First-principles data

According to MACE-MPA-0 (machine-learned potential), MnFe2 [C2/m] (-2.4% biaxial strain in the (010) plane) has an average volume per atom of 10.3 Å3/atom.